Crystal; Symmetry; Theory; Remark; Result
RhZnNa2O4; P2/m; HSE; -; calculated bandgap 0.51 eV
ordered Mg0.5Zn0.5S; P-4m2; DD-RSH-CAM with spin-orbit coupling; -; calculated bandgap 4.69 eV
BeGeAs2(2 1 3); I-42d; r²SCAN; may be polar; E_surf 1.06 J/m2
Y4Ge2N(1 0 3); I4/mmm; r²SCAN; -; vacuum work function 2.61 eV
ScB4; P4/mbm; r²SCAN; -; "shear modulus μ 106 GPa; modulus of elasticity in tension 266 GPa"
Al2GeTe; I-42d; perturbation theory (r2SCAN); -; ε∞ (AMSET input) 10.0
ordered MoSe0.5S1.5; P3m1; Boltzmann equation in r2SCAN+rVV10; -; "off-diagonal share of the lattice thermal conductivity at 300 K from r2SCAN Boltzmann transport 0.07 %; κL,max/κL,min at 300 K (r2SCAN, BTE) 45.94; lowest directional κL at 300 K (r2SCAN+vdW) 1.78 W/m·K; mean relative phonon linewidth at 300 K (dispersion-corrected r2SCAN) 0.2 %; average lattice thermal conductivity at 300 K from the Boltzmann transport equation with r2SCAN 55.11 W/m·K"
scheelite-type TcAgO4(1 2 3); -; r2SCAN+rVV10; -; E_surf 0.45 J/m2